Calculated properties

crystal, functional, remark, ΔH_rxn at 298 K [kJ mol⁻¹]
gas-phase formation of RuO(NH2)2F2 and HF from RuO(NH2)F3 and NH3 by protonolysis, PBE0-D3(BJ)//ωB97X-D3(BJ), the same calculation in ωB97M-V missed its lab check on transition metals' reaction enthalpies, -40.0
gas-phase ligand exchange Sb(N(CH3)2)3 + Zn(C2H5)2 → Sb(N(CH3)2)2(C2H5) + Zn(N(CH3)2)(C2H5), PW6B95-D3(BJ)//ωB97X-D3(BJ), not checked against measurements, -6.0